Computed values

PbMgSe2 (P3m1), on the lattice of PbCdSe2; DFT-LDA; average electron effective mass 0.44 m_0
Mo2Se3Te5W2 (No. 156), (0001) in-plane biaxial strain of -0.8%; DFT-LDA; average electron effective mass 0.70 m_0